Q: What does hybrid DFT (HSE06) give for MgTiPtPd [F-43m]?
A: The frequency of the lowest Γ-point optical mode (negative values denote imaginary frequencies) is 87.27 cm⁻¹.

Q: What does DFT (PBEsol) give for RaAuOF [P4/nmm]?
A: The frequency of the lowest Γ-point optical mode (negative values denote imaginary frequencies) is -214.6 cm⁻¹.

Task: estimate the DFT (PBEsol) result for SrMg2P2O8 [R-3] (on the lattice of BaMg2P2O8).
Answer: frequency of the lowest Γ-point optical mode (negative values denote imaginary frequencies) 10.27 cm⁻¹, orientationally averaged electronic relative permittivity εr,∞ 2.835, static refractive index n(0) averaged over directions 1.684 and linear birefringence (e-ray index minus o-ray index) -0.001

Q: What does PET-OMat-S (machine-learned potential) give for half-Heusler HfIrBi?
A: The frequency of the lowest Γ-point optical mode (negative values denote imaginary frequencies) is 134.1 cm⁻¹.

Task: estimate the DFT (PBEsol) result for B11 TiAg [P4/nmm] (+0.8% uniaxial strain along [110]).
Answer: frequency of the lowest Γ-point optical mode (negative values denote imaginary frequencies) 96.33 cm⁻¹

Q: What does DFT-LDA give for Sc₂SbTe [P4/mmm]?
A: The frequency of the lowest Γ-point optical mode (negative values denote imaginary frequencies) is 53.20 cm⁻¹.

Q: What does PBEsol+D3(BJ) give for BeZnS₂ [P4̄m2]?
A: The frequency of the lowest Γ-point optical mode (negative values denote imaginary frequencies) is 140.9 cm⁻¹, the orientationally averaged electronic relative permittivity εr,∞ is 5.771, the static refractive index n(0) averaged over directions is 2.402 and the linear birefringence (e-ray index minus o-ray index) is 0.026.

Task: estimate the DFT (PBEsol) result for ordered Hf₁.₅Ti₀.₅Sn [Fmm2] (on the lattice of Hf3TiGe2).
Answer: frequency of the lowest Γ-point optical mode (negative values denote imaginary frequencies) 52.19 cm⁻¹

Task: estimate the DFT-LDA result for sulfur [Cmme] (at 4 GPa).
Answer: frequency of the lowest Γ-point optical mode (negative values denote imaginary frequencies) 109.0 cm⁻¹

Task: estimate the DFT (r2SCAN) result for RbHgF [P4/nmm].
Answer: frequency of the lowest Γ-point optical mode (negative values denote imaginary frequencies) 20.05 cm⁻¹

Task: estimate the DFT (PBEsol) result for Rb₂PdF₂Br₂ [Pmm2] (on the lattice of Rb2PdF2Cl2).
Answer: frequency of the lowest Γ-point optical mode (negative values denote imaginary frequencies) 54.90 cm⁻¹

Q: What does SevenNet-l3i5 (machine-learned potential) give for CuCdScS₃ [Cm]?
A: The frequency of the lowest Γ-point optical mode (negative values denote imaginary frequencies) is 51.17 cm⁻¹.

Q: What does rev-vdW-DF2 give for CdI2-type SiS2 [P-3m1] (-0.5% uniaxial strain along [11-20])?
A: The frequency of the lowest Γ-point optical mode (negative values denote imaginary frequencies) is 228.7 cm⁻¹, the average κL at 300 K is 23.41 W m⁻¹ K⁻¹, the in-plane (⊥ c) lattice thermal conductivity at 300 K is 33.68 W m⁻¹ K⁻¹, the c-axis κ_lat at 300 K is 2.869 W m⁻¹ K⁻¹ and the isotopically pure lattice thermal conductivity κ_pure at 300 K, averaged over x, y and z is 23.73 W m⁻¹ K⁻¹.

Task: estimate the DFT (PBEsol) result for titanium monosilicide [P4/mmm].
Answer: frequency of the lowest Γ-point optical mode (negative values denote imaginary frequencies) 229.7 cm⁻¹

Q: What does DFT (PBEsol) give for Rb2P2SO5 [Imm2] (on the lattice of Cs2P2SO5)?
A: The frequency of the lowest Γ-point optical mode (negative values denote imaginary frequencies) is -69.51 cm⁻¹, the orientationally averaged electronic relative permittivity εr,∞ is 2.238 and the static refractive index n(0) averaged over directions is 1.496.

Q: What does SevenNet-l3i5 (machine-learned potential) give for HfZr₂C₃ [P3m1] (-1.6% biaxial strain in the (0001) plane)?
A: The frequency of the lowest Γ-point optical mode (negative values denote imaginary frequencies) is 67.34 cm⁻¹.

Task: estimate the optB88-vdW result for InSbTe₄ [C2/m].
Answer: frequency of the lowest Γ-point optical mode (negative values denote imaginary frequencies) 42.25 cm⁻¹

Q: What does DFT (r2SCAN) give for In₂Ga₃Sb₂As₃ [Imm2]?
A: The frequency of the lowest Γ-point optical mode (negative values denote imaginary frequencies) is 39.68 cm⁻¹.

Q: What does DFT (PBEsol) give for Zr₂GeN [P6₃/mmc]?
A: The frequency of the lowest Γ-point optical mode (negative values denote imaginary frequencies) is 82.75 cm⁻¹.

Task: estimate the DFT (PBEsol) result for Pb2Sn2HgSe5 [Cm] (on the lattice of Pb2Sn2HgS5).
Answer: frequency of the lowest Γ-point optical mode (negative values denote imaginary frequencies) 30.31 cm⁻¹

Q: What does hybrid DFT (HSE06) give for ordered Cd₀.₂₅Zn₀.₇₅O [R3m] (-2.4% biaxial strain in the (11-20) plane, other dimensions held)?
A: The frequency of the lowest Γ-point optical mode (negative values denote imaginary frequencies) is 35.74 cm⁻¹.

Q: What does DFT (r2SCAN) give for CaNi₂PdZn₂ [P3̄m1]?
A: The frequency of the lowest Γ-point optical mode (negative values denote imaginary frequencies) is 92.89 cm⁻¹.

Q: What does SevenNet-l3i5 (machine-learned potential) give for InGa3AlN5 [R3m]?
A: The frequency of the lowest Γ-point optical mode (negative values denote imaginary frequencies) is 67.50 cm⁻¹.

Task: estimate the DFT (r2SCAN) result for PdV2O6 [P-1] (on the lattice of CuV2O6).
Answer: frequency of the lowest Γ-point optical mode (negative values denote imaginary frequencies) 99.07 cm⁻¹